Crystal; Symmetry; Theory; Remark; Heat of formation [eV atom⁻¹]
MnIr2Al4; R-3m; rev-vdW-DF2; doubtful: it includes the strain energy of another functional's geometry; -0.72
Ta4Nb4Pb; #44; OFR2; doubtful: it includes the strain energy of another functional's geometry; 0.07
IrPTe; #198; DFT (r2SCAN); -; -0.58
SrNi2Ga2; #129; DFT (PBEsol); -; -0.39